{"compound": "Zn₃Hg₂S₄Se(010) surface", "space_group": "Imm2, no. 44", "system": "7.9 Å film", "method": "r²SCAN+D4", "ionization potential [eV]": 5.53}
{"compound": "PbSb2O6-type SrSb2O6", "space_group": "P-31m", "system": "(11-20) surface, 5.4 Å film", "method": "PBE", "ionization potential [eV]": 6.56}
{"compound": "SC16 gallium arsenide(110) surface", "system": "7.3 Å film", "method": "r2SCAN", "remark": "doubtful: the cells may differ in a second way, such as a distortion that only some of them made, so their differences needn't come from the stated change", "ionization potential [eV]": 5.04, "lab value": "GaAs (zinc blende, F-43m): ionisation energy 5.5 eV (single crystal, (110) face, cleaved in UHV)"}
{"compound": "wurtzite zinc selenide(112̄0) surface", "space_group": "P6₃mc, no. 186", "system": "7.9 Å film", "method": "LDA", "ionization potential [eV]": 6.04, "lab value": "ZnSe (F-43m): ionisation energy 6.7 eV (sum of band gap and electron affinity)"}
{"compound": "Zn₂Mg₅O₇(100) surface", "space_group": "C2/m, no. 12", "system": "9.4 Å film", "method": "HSE06@PBE", "ionization potential [eV]": 6.07}
{"compound": "MgZnSSe", "space_group": "P3m1", "system": "(11-20) surface, 12.1 Å film", "method": "revPBE+D3(BJ)", "ionization potential [eV]": 5.96}
{"compound": "tetradymite (Bi₂Te₂S)", "system": "2D form, 2 layers", "method": "HSE06", "ionization potential [eV]": 5.57}
{"compound": "ZnMg₂S₃(112̄0) surface", "space_group": "P3̄m1, no. 164", "system": "5.4 Å film", "method": "HSE06@PBE", "remark": "doubtful: the step to a band edge, which was taken from another method's bands, may not hold here", "ionization potential [eV]": 5.33}